{"compound": "Nb2STeSe2", "system": "nanosheet", "method": "WC", "remark": "doubtful: it includes the strain energy of another functional's geometry", "E_mix (reference: Nb2SSe3 and Nb2STe3 sheets of the same type) [meV per atom]": -3.998}